formula	space group	case	theory	remark	result
A15 V3Pd	Pm-3n	Mo substituting for V, 16.7% Mo	HSE	-	near-Fermi-level density of states (DOS, window half-width ≈ 0.4 eV) 0.738 states/eV per atom
cubic triiron tetraoxide	Fd-3m	Mo substitutional on Fe (4-fold site), 1 in 12	GGA-PBEsol	-	near-Fermi-level density of states (DOS, window half-width ≈ 0.4 eV) 0.735 states/eV per atom; electron spin polarization in an energy window around E_F -48.70 %; total spin moment per cell 47.71 μ_B; largest atomic spin magnetic moment 3.638 μ_B
trigonal InSnSb	P3m1	Ga substitutional on Sn, 16.7% Ga	r2SCAN-L	-	near-Fermi-level density of states (DOS, window half-width ≈ 0.4 eV) 0.377 states/eV per atom
monoclinic La3Rh7Au2	C2/m	neutral vacant Au site, 36-atom cell	HLE17	-	near-Fermi-level density of states (DOS, window half-width ≈ 0.4 eV) 0.983 states/eV per atom
tetragonal V2MoMn	P4/mmm	-	HSE	-	near-Fermi-level density of states (DOS, window half-width ≈ 0.4 eV) 0.459 states/eV per atom
hexagonal Ca2Mg3Ir	P63/mmc	-	SG4	-	near-Fermi-level density of states (DOS, window half-width ≈ 0.4 eV) 0.585 states/eV per atom
delta-AuSn	P63/mmc	Cd substituting for Au, 1 in 16	HSE	doubtful	near-Fermi-level density of states (DOS, window half-width ≈ 0.4 eV) 0.294 states/eV per atom
Hf3Ti2Ge3	P63/mcm	Sn substituting for Ge, 1 in 12	HSE	-	near-Fermi-level density of states (DOS, window half-width ≈ 0.4 eV) 0.384 states/eV per atom
cubic ScTaFe4	F-43m	Nb substitutional on Ta, 1 in 4	HSE	-	near-Fermi-level density of states (DOS, window half-width ≈ 0.4 eV) 0.320 states/eV per atom; electron spin polarization in an energy window around E_F 52.57 %; total spin moment per cell 32.27 μ_B; largest atomic spin magnetic moment 2.938 μ_B
MnN	Fm-3m	Se substituting for N, 1 in 16	HSE	not the ground state	near-Fermi-level density of states (DOS, window half-width ≈ 0.4 eV) 0.264 states/eV per atom; electron spin polarization in an energy window around E_F 43.72 %; total spin moment per cell 60.74 μ_B; largest atomic spin magnetic moment 3.618 μ_B
hexagonal FeCoAs	P-62m	Ru substitutional on Fe, 1 in 9	GGA-PBEsol	-	near-Fermi-level density of states (DOS, window half-width ≈ 0.4 eV) 0.825 states/eV per atom; electron spin polarization in an energy window around E_F -53.71 %; total spin moment per cell 19.14 μ_B; largest atomic spin magnetic moment 2.152 μ_B
tetragonal Pd5ZnBi	P4/mmm	-	GGA-PBEsol	-	near-Fermi-level density of states (DOS, window half-width ≈ 0.4 eV) 0.550 states/eV per atom
orthorhombic La2Ni4AgGe3	C222	As substitutional on Ge (4-fold site), 1 in 9	GGA-PBEsol	-	near-Fermi-level density of states (DOS, window half-width ≈ 0.4 eV) 0.682 states/eV per atom
Au3In4Bi3	P3m1	Zn substituting for Au (next to 3 Au and 4 In), 1 in 9	WC	-	near-Fermi-level density of states (DOS, window half-width ≈ 0.4 eV) 0.414 states/eV per atom
tetragonal Sr2TaNbO6	P4/mmm	-	r²SCAN	-	near-Fermi-level density of states (DOS, window half-width ≈ 0.4 eV) 0.227 states/eV per atom
cubic Cu6MoO8	Pm-3	As substitutional on O, 1 in 16	GGA-PBEsol	-	near-Fermi-level density of states (DOS, window half-width ≈ 0.4 eV) 0.536 states/eV per atom; electron spin polarization in an energy window around E_F -6.06 %; total spin moment per cell 2.203 μ_B; largest atomic spin magnetic moment 0.269 μ_B
tetragonal La2Pd3CuAl4	P-4m2	Ni substitutional on Cu, 1 in 4	BEEF-vdW	-	near-Fermi-level density of states (DOS, window half-width ≈ 0.4 eV) 0.733 states/eV per atom
ZrAgZnSn	Pmmm	Cd substituting for Sn, 1 in 8	r2SCAN+rVV10	-	near-Fermi-level density of states (DOS, window half-width ≈ 0.4 eV) 0.373 states/eV per atom
tetragonal Mg4Ga2N	I41/amd	-	r²SCAN	-	near-Fermi-level density of states (DOS, window half-width ≈ 0.4 eV) 0.149 states/eV per atom
Zr2Pd2Cu2GaAl	P-4m2	neutral Cu vacancy, 32-atom cell	GGA-PBEsol	-	near-Fermi-level density of states (DOS, window half-width ≈ 0.4 eV) 0.464 states/eV per atom
monoclinic Fe3Co2Ni7	Pm	Zn substitutional on Ni (site 3 of 4), 1 in 14	HSE	-	near-Fermi-level density of states (DOS, window half-width ≈ 0.4 eV) 0.226 states/eV per atom; electron spin polarization in an energy window around E_F -17.39 %; total spin moment per cell 36.03 μ_B; largest atomic spin magnetic moment 3.390 μ_B
cubic TiCoNiCu	F-43m	Rh substitutional on Ni, 1 in 8	r2SCAN+rVV10	-	near-Fermi-level density of states (DOS, window half-width ≈ 0.4 eV) 0.471 states/eV per atom
Ta2GaC MAX phase	-	Sb substitutional on Ga, 1 in 8	BEEF-vdW	-	near-Fermi-level density of states (DOS, window half-width ≈ 0.4 eV) 0.393 states/eV per atom
hexagonal WRuB4	P-6m2	-	r²SCAN	-	near-Fermi-level density of states (DOS, window half-width ≈ 0.4 eV) 0.294 states/eV per atom
tetragonal Pd7GaAs2	I4/mmm	Pb substitutional on Ga, 1 in 5	r2SCAN+rVV10	-	near-Fermi-level density of states (DOS, window half-width ≈ 0.4 eV) 0.362 states/eV per atom
hexagonal YRu6P4	P-6m2	neutral P antisite on the Ru site (11-fold site), 33-atom cell	r²SCAN	-	near-Fermi-level density of states (DOS, window half-width ≈ 0.4 eV) 0.372 states/eV per atom
monoclinic Ru2BiPb3	C2/m	-	HISS	-	near-Fermi-level density of states (DOS, window half-width ≈ 0.4 eV) 0.321 states/eV per atom
rhombohedral Mg2RhAl3	R-3m	-	r²SCAN	-	near-Fermi-level density of states (DOS, window half-width ≈ 0.4 eV) 0.339 states/eV per atom
tetragonal CoPdP	P4/nmm	Rh substitutional on Co, 1 in 8	GGA-PBEsol	-	near-Fermi-level density of states (DOS, window half-width ≈ 0.4 eV) 0.281 states/eV per atom
AuBe5-type UPt5	-	-	HISS	-	near-Fermi-level density of states (DOS, window half-width ≈ 0.4 eV) 0.863 states/eV per atom; electron spin polarization in an energy window around E_F 51.87 %; largest atomic spin magnetic moment 2.218 μ_B
tetragonal Nb5Pd2	I4/mmm	neutral C in an interstitial position, 35-atom cell	r2SCAN+SOC	-	near-Fermi-level density of states (DOS, window half-width ≈ 0.4 eV) 0.819 states/eV per atom
rhombohedral Ca3Pt8In	R3m	Zn substitutional on In, 1 in 4	r²SCAN	-	near-Fermi-level density of states (DOS, window half-width ≈ 0.4 eV) 0.441 states/eV per atom